Simulation summary

clean W(110) surface, HfCl4 adsorbed on a full inhibitor layer of trichloro(propyl)silane (bound by Si(nPr)Cl3 → SiC3H7* + 3 Cl*; 1.3 per nm²), 1.48 nm² cell, gas at 10 Pa by transition-state theory on rev-vdW-DF2//r²SCAN+rVV10 (remark: not checked against measurements; with estimated vibrations) → lg θ_eq for molecular adsorption at 250 °C, with no reactions considered -6.5
O-covered TiN(111) (1 ML O in the sites the next N layer would occupy), 1/3 of the O carrying H, pentakis(dimethylamido)tantalum adsorbed, 0.93 nm² cell, gas at 10 Pa by transition-state theory on r²SCAN+rVV10 (remark: not checked against measurements) → lg θ_eq for molecular adsorption at 250 °C, with no reactions considered -5.3
Ru(0001)-(2×2)-O (0.25 ML, hcp sites), (dimethylamino)trimethylsilane adsorbed, 1.01 nm² cell, gas at 10 Pa by transition-state theory on optB88-vdW//r²SCAN+rVV10 (remark: not checked against measurements) → lg θ_eq for molecular adsorption at 250 °C, with no reactions considered -5.0
amorphous Si3N4 with 4.3 NH2 and 4.3 NH per nm², H2 adsorbed on a full inhibitor layer of benzotriazole (bound by benzotriazole + NH2* → C6H4N3* + NH3; 3.4 per nm²), 1.16 nm² cell, gas at 10 Pa by transition-state theory on r²SCAN+rVV10 (remark: this method missed its lab check on layers' densities and losses; one patch of a glass that a learned potential made; the slab has a lower form) → lg θ_eq for molecular adsorption at 250 °C, with no reactions considered -7.3
bare Mo(110), tricarbonyl(trimethylenemethane)ruthenium adsorbed, 1.12 nm² cell, gas at 10 Pa by transition-state theory on r²SCAN+rVV10 (remark: the adsorbed molecule has a nearly broken bond) → lg θ_eq for molecular adsorption at 250 °C, with no reactions considered 0.0
bare Cu(111), (2,4-dimethylpentadienyl)(ethylcyclopentadienyl)ruthenium adsorbed, 0.88 nm² cell, gas at 10 Pa by transition-state theory on r²SCAN+rVV10 (remark: crowded by its periodic images) → lg θ_eq for molecular adsorption at 250 °C, with no reactions considered -2.6
amorphous SiO2 with 4.1 OH per nm², (2,4-dimethylpentadienyl)(ethylcyclopentadienyl)ruthenium adsorbed on a full inhibitor layer of (dimethylamino)trimethylsilane (bound by SiMe3(NMe2) + H* → SiC3H9* + C2H7N; 2.8 per nm²), less one molecule per cell,, 1.45 nm² cell, gas at 10 Pa by transition-state theory on ωB97M-V//r²SCAN+rVV10 (remark: not checked against measurements; one patch of a glass that a learned potential made; the slab has a lower form; with estimated vibrations) → lg θ_eq for molecular adsorption at 250 °C, with no reactions considered -7.1
a-HfO2 (6.7 OH/nm²), (cyclopentadienyl)tris(dimethylamido)hafnium adsorbed on a full inhibitor layer of iodoethane (bound by EtI → C2H5* + I*; 1.7 per nm²), 1.19 nm² cell, gas at 10 Pa by transition-state theory on r²SCAN+rVV10 (remark: not checked against measurements; one patch of a glass that a learned potential made; with estimated vibrations) → lg θ_eq for molecular adsorption at 250 °C, with no reactions considered -6.0
a-Al2O3 (7.2 OH/nm²), MoCl5 adsorbed on a full inhibitor layer of iodoethane (bound by EtI + H* → C2H5* + HI; 4.5 per nm²), 1.11 nm² cell, gas at 10 Pa by transition-state theory on rev-vdW-DF2//r²SCAN+rVV10 (remark: not checked against measurements; one patch of a glass that a learned potential made; the slab has a lower form; with estimated vibrations) → lg θ_eq for molecular adsorption at 400 °C, with no reactions considered -7.9
a-Ta2O5 (4.7 OH/nm²), bis(ethylcyclopentadienyl)ruthenium adsorbed on a full inhibitor layer of butylphosphonic acid (bound by BuPO3H2 + OH* → PC4H10O3* + H2O; 4.7 per nm²), less one molecule per cell,, 1.27 nm² cell, gas at 10 Pa by transition-state theory on ωB97M-V//r²SCAN+rVV10 (remark: not checked against measurements; one patch of a glass that a learned potential made; the reference layer relaxed to a lower form; the slab has a lower form; with estimated vibrations) → lg θ_eq for molecular adsorption at 250 °C, with no reactions considered -6.7
dimerized Si(100)-(2×1) surface saturated with one H atom per dimer atom, butanal adsorbed, 1.18 nm² cell, gas at 10 Pa by transition-state theory on ωB97M-V//r²SCAN+rVV10 (remark: not checked against measurements) → lg θ_eq for molecular adsorption at 250 °C, with no reactions considered -8.7
Cu2O(100) with 5.6 bridging OH/nm² (model of native copper oxide), HfCl4 adsorbed on a full inhibitor layer of (dimethylamino)trimethylsilane (bound by SiMe3(NMe2) + H* → SiC3H9* + C2H7N; 2.8 per nm²), less one molecule per cell,, 1.43 nm² cell, gas at 10 Pa by transition-state theory on HSE06-D3(BJ)//r²SCAN+rVV10 (remark: not checked against measurements; with estimated vibrations) → lg θ_eq for molecular adsorption at 250 °C, with no reactions considered 0.0
a-TiO2 (4.1 OH/nm²), TiCl4 adsorbed on a full inhibitor layer of acetic acid (bound by AcOH + OH* → C2H3O2* + H2O; 4.1 per nm²), less one molecule per cell,, 1.46 nm² cell, gas at 10 Pa by transition-state theory on rev-vdW-DF2//r²SCAN+rVV10 (remark: not checked against measurements; one patch of a glass that a learned potential made; with estimated vibrations) → lg θ_eq for molecular adsorption at 250 °C, with no reactions considered -7.0
hydroxylated monoclinic ZrO2 (-111) surface with a bridging OH density of 4.5 nm⁻², MoO2Cl2 adsorbed on a full inhibitor layer of acetic acid (bound by AcOH + OH* → C2H3O2* + H2O; 4.5 per nm²), 1.33 nm² cell, gas at 10 Pa by transition-state theory on optB88-vdW//r²SCAN+rVV10 (remark: not checked against measurements; with estimated vibrations) → lg θ_eq for molecular adsorption at 400 °C, with no reactions considered -2.9